DFT results

Q: What does r²SCAN+rVV10 give for the band of the bend of GeH bonded to three Si (2 modes per cell) at the reacting site before the step I* + H* → HI(g) (at facing atoms of two dimer rows (Si-I and Ge-H)) on otherwise H-terminated Si(001)-2×1 (slab model with a cell area of 2.4 nm²) (remark: not checked against measurements; this method's intensities are noisy on Si and Ge, and weak ones by twofold or more)?
A: The absolute IR intensity A per cell (E-field perpendicular to the surface) is 0.4 km/mol.

Task: estimate the r²SCAN+rVV10 result for the band of the O-H stretch of hydrogen-bonded OH bonded to Si (the higher in wavenumber of 2 such; one mode per cell) at the reacting site after the step O-H* + Mo(NtBu)2(NMe2)2 → O-Mo(NtBu)2(NMe2)* + HNMe2 on α-cristobalite SiO2(101) with 4.9 single silanols per nm² (1.6 nm² cell) (remark: not checked against measurements; the product may have lower forms).
Answer: absolute IR intensity A per cell (E-field perpendicular to the surface) 18 km/mol

Q: What does r²SCAN+rVV10 give for the band of the symmetric C-H stretch of CH3 bonded to O (3 modes per cell) at the reacting site after the step N-H* + Hf(OMe)4 → N-Hf(OMe)3* + MeOH on β-Si₃N₄(0001) with 6.0 NH₂/nm² and 6.0 NH/nm² (slab model with a cell area of 1.5 nm²) (remark: not checked against measurements; the product may have lower forms)?
A: The absolute IR intensity A per cell (E-field perpendicular to the surface) is 100 km/mol.